Calculated properties

DFT-LDA gives Ga₂Al₂TeSe₅ [P1] a mixing energy relative to GaAlSe₃ and GaAlTe₃ in the Cc structure of 3.648 meV per atom.